DFT results

## Ga5PAs4 (I-4m2), on the lattice of In5PAs4
rev-vdW-DF2 results
calculated band gap: 0.00 eV
measured: GaP0.2As0.8 (alloy, F-43m): band gap = 1.67 eV (polycrystal, 1e+17 carriers per cm³, 300 K, direct, electroreflectance)

## TaMo$_5$ (P2/m, #10), uniaxial strain ∥ [100]: +2%
CHGNet 0.3.0 (machine-learned potential) results
lowest optical phonon at the zone centre (negative if imaginary): 49.96 cm⁻¹